CsCl-type CsI (space group Pm-3m), (110) surface by r²SCAN+rVV10 => ionization potential (IP) 5.2 eV [observed: CsI (Pm-3m): ionisation energy = 6.45 eV (photoelectric threshold)]
AgAuAl2O4 (space group P2/m), (11-1) surface by r2SCAN => ionization potential (IP) 5.2 eV
SrPbTe2 (space group P4/mmm), (110) surface by r²SCAN+rVV10 => ionization potential (IP) 4.7 eV
KBaHgS2F (space group Pmmn), (001) surface by r²SCAN+rVV10 => ionization potential (IP) 2.7 eV
ordered KGa0.5Al0.5Te0.5Se1.5 (space group Cmmm), (100) slab by r2SCAN => ionization potential (IP) 3.9 eV
LaAuO (space group P4/nmm), (001) surface by r2SCAN => ionization potential (IP) 5.2 eV
CoScO3 perovskite, (121) slab, without spin polarization by r2SCAN => ionization potential (IP) 5.9 eV
Hf2N2Po (space group P21/m), (100) slab by r2SCAN => ionization potential (IP) 5.2 eV
Ca10As2S7 (space group C2/m), (31-5) slab by r2SCAN => ionization potential (IP) 3.3 eV
GaAl2Ge2As3 (space group R3m), (11-20) slab by r2SCAN => ionization potential (IP) 5.2 eV
CsAgHfTe3 (space group Cmcm), (130) surface by r²SCAN+rVV10 => ionization potential (IP) 4.7 eV
wurtzite-stannite CZGS (space group Pmn21), (010) slab by r2SCAN => ionization potential (IP) 5.1 eV